Computed values

| formula | method | r_max(F–C), adsorbate-internal bonds [Å] |
|---|---|---|
| CF4 on the (111) surface of platinum | rev-vdW-DF2 | 1.34 |